Computed values

initially bare Mo(110), then modified (added S: 10.7 per nm²), recoil ejection of S from the surface, kick along the outward normal to the S atom, which has 3 S-Mo bonds to the surface and is outermost, 0.84 nm² cell at 0 K, one trajectory after a recoil of 5.605 eV by r2SCAN molecular dynamics -> highest force resisting the escape of S from the surface 3.77 eV/Å, S rise at F_max 0.61 Å, exit angle relative to the surface normal as the sulfur breaks free 3 degrees, lateral KE of the ejected S as it comes clear 0.00 eV, lattice kinetic energy as the departing S atom clears the slab 0.35 eV, maximum slab-atom displacement d_max as the S clears the surface 0.15 Å